Calculated properties

SnGeSi<sub>8</sub> (Imm2) by mBJ → theoretical band gap 0.85 eV
ZnSb<sub>2</sub>Te (R3m) by HSE06+D3(BJ) → theoretical band gap 0.35 eV
PtRhScMg (F-43m) by HSE → theoretical band gap 0.00 eV
Hg<sub>3</sub>AuSr<sub>4</sub> (Pmm2) by HSE → theoretical band gap 0.00 eV
Al<sub>6</sub>GaP<sub>7</sub> (R3m), cell parameters taken from InAl<sub>6</sub>P<sub>7</sub> by GGA-PBEsol → theoretical band gap 1.44 eV
W<sub>6</sub>Ta (C2/m) by DFT-LDA → theoretical band gap 0.00 eV
Fe2Ir (C2/m) by optB88-vdW → theoretical band gap 0.00 eV
LiCN (Cc), under an applied pressure of 0.5 GPa by HSE → theoretical band gap 6.68 eV
GaAg<sub>2</sub>Ba (R-3m) by HSE → theoretical band gap 0.00 eV
VTaGe (P-62m) by r²SCAN → theoretical band gap 0.00 eV
HfSnO4 (P-4m2) by HSE → theoretical band gap 3.29 eV
AlPb<sub>4</sub>Ca<sub>5</sub> (P4/mmm), under an applied pressure of 2 GPa by DFT-LDA → theoretical band gap 0.00 eV